We ran a collision-limit estimate on r²SCAN-D4//PBE0-D3(BJ) with Lindemann falloff on the gas-phase reaction NiCp(NO) → NiCp + NO (remark: not checked against measurements; the program warned about an electronic state) and found that its log10(k_max / s⁻¹) at 300 °C in 100 Pa N2, with k_max an upper bound on the rate constant is -14.9.